ZnInGaO₄ (R3m), vanadium-for-indium substitution, modeled as ordered, q = +2 defects at 1E20/cm³, no phonon scattering by electrons or holes; PBEsol (partly with r2SCAN force constants) + T-matrix and Boltzmann transport (remark: the same calculation in r2SCAN missed its lab check on dopants that give free carriers; the defect's scattering is probably a little low; the change in the bonds probably reaches beyond the atoms calculated; the real, disordered material conducts heat much less well); mean phonon-defect scattering rate τ⁻¹ at 0.5 THz from the force-constant perturbation VK alone: 0.078 ns⁻¹; mean phonon-defect scattering rate τ⁻¹ at 1 THz from the force-constant perturbation VK alone: 1.1 ns⁻¹; mean phonon-defect scattering rate τ⁻¹ at 1.5 THz from the force-constant perturbation VK alone: 6.9 ns⁻¹; mean phonon-defect scattering rate τ⁻¹ at 2 THz from the force-constant perturbation VK alone: 37 ns⁻¹; mean phonon-defect scattering rate τ⁻¹ at 3 THz from the force-constant perturbation VK alone: 96 ns⁻¹; mean phonon-defect scattering rate τ⁻¹ at 4 THz from the force-constant perturbation VK alone: 95 ns⁻¹
β-SiC, point defect Be_C, q = +4, Be relaxed off-site to a vacancy–interstitial-like geometry, no electron–phonon scattering, defect density 1e20 cm⁻³; PBEsol (partly with r2SCAN force constants) + T-matrix and Boltzmann transport (remark: the same calculation in r2SCAN missed its lab check on dopants that give free carriers; the defect's scattering is probably a little low; may not be converged in the phonon mesh; from a small supercell, whose images affect the defect strongly); lattice thermal conductivity κL at 200 K: 309 W/m·K; lattice thermal conductivity κL at 400 K: 158 W/m·K; lattice thermal conductivity κL at 600 K: 112 W/m·K
oxidation of the Ge–Si bond in Ge(OSiH₃)(SiH₃)₂-SiH₃ (a cluster model of native-oxide-covered SiGe) by aqueous peracetic acid, 3 additional explicit water molecules, 1 M etchant, stepwise oxidation; PBE0-D3(BJ)/SMD//B3LYP-D4 (remark: this method missed its lab check); reactant-complex free energy at 25 °C, referenced to the free reactants: 18.6 kJ mol⁻¹; free energy of TS1 (Si–O formation with H transfer) relative to the isolated reactants at 25 °C: 78.4 kJ mol⁻¹; intermediate Gibbs free energy w.r.t. reactants at infinite separation (unbroken bond, 25 °C): 66.3 kJ mol⁻¹; Gibbs energy of the second transition state relative to the separated reactants (Ge-O forms, Ge-Si breaks, O-O breaks and H transfer, 25 °C): 71.9 kJ/mol; Gibbs free energy of the product complex relative to the separated reactants at 25 °C: -401.8 kJ mol⁻¹
breaking of the Si-O bond of Si(OH)F₂-OH by acid hydrolysis with H₃O⁺ as the aqueous etchant, explicit solvation by 3 further H2O, 1 mol dm⁻³ etchant, by an associative mechanism; PBE0-D3(BJ)/SMD//B3LYP-D4 (remark: this method missed its lab check; probably too high, as the hydronium must stay beside the bond); overall free-energy barrier ΔG‡ (25 °C, largest climb from the reactants or any earlier minimum): 61.5 kJ mol⁻¹; decadic logarithm of the Eyring–Polanyi rate per bond in s⁻¹ at 25 °C with etchant at 1 mol dm⁻³: 2.0
one V atom on free-standing monolayer h-BN with a four-atom hole (one N and its three neighbours), where it lands; r2SCAN+rVV10 (remark: this method missed its lab check); out-of-plane distance from the centre plane of the sheet: 0.00 Å
Bi-doped Ge (Fd-3m, 3.4×10²⁰ cm⁻³, 0.781 at.% substitutional Bi), neutral dopants in a periodic supercell, undoped r2SCAN lattice parameters, without SOC, CBM taken at L; TASK on r2SCAN geometries (remark: the same calculation in HSE06 missed its lab check; the sampled k-points may miss some valleys); optical bandgap increase of the undoped host with as many excess electrons in a homogeneous neutralizing background: 0.370 eV; electron optical mass in the jellium-doped pure host at equal carrier density: 0.149 mₑ; unscreened plasma frequency of the undoped host with the same number of electrons in a jellium background: 1.78 eV
elementary step SiClI* → SiI* + Cl* at the Ni/Si-terminated (111) surface of NiSi; rev-vdW-DF2 (remark: this method missed its lab check; the surface itself rearranges; a bond is so stretched that an adsorbate may be little more than its pieces; no saddle, as the path falls straight to the products; further bonds break past the saddle); proposed-path barrier height above the adsorbed initial state: 0.16 eV
(001)-oriented silicon (2×1 surface, bare apart from the active site), band of the scissor of SiH2 bonded to Ge and Si (one mode per cell) at the reacting site before the step SiH2* → SiH* + H* (bridging neighbouring atoms of two dimers in one row (Si and Ge)), 2.4 nm² per periodic cell; DFT (PBEsol) (remark: not checked against measurements); IR band intensity per simulation cell (electric field along the surface normal): 42 km/mol
amorphous In-Ga-Zn oxide (In:Ga:Zn = 2:2:1), O atom (bonded to 2 In and 1 Ga; 3.91 Å from the defect) at interstitial H (charge -1; as H on metal; nearest metals In at 1.9 Å, In at 2.0 Å, In at 2.2 Å, Zn at 2.9 Å and Ga at 3.2 Å); HSE06 on r2SCAN geometries (remark: such values missed their lab check; a learned potential made the glass; usually not the lowest form at this charge); C_Q(¹⁷O): 6.36 MHz
transition state of the gas-phase ligand metathesis of MoBr₄ with AlH₃ yielding MoHBr₃ and AlH₂Br, on the triplet surface; ωB97X-D3(BJ); length of the forming Al–Br bond: 2.48 Å; Al–Br Mayer bond order (forming bond): 0.56
the aqueous equilibrium [Pd(H2O)4]²⁺ + C6H4N3⁻ ⇌ [Pd(C6H4N3)(H2O)3]⁺ + H2O, ligand, in any protonation state: benzotriazole; r2SCAN-D4/SMD//B3LYP-D4 with no outer waters (remark: the same calculation in ωB97M-V/SMD missed its lab check; the method's mean absolute error on like measurements is 8.8 log units); lg K for complex formation at 25 °C: 23.3
gaseous WCl5(NCO)⁺, doublet, cation of: pentachloro(isocyanato)tungsten; ωB97X-D3(BJ); E_ZPE: 0.572 eV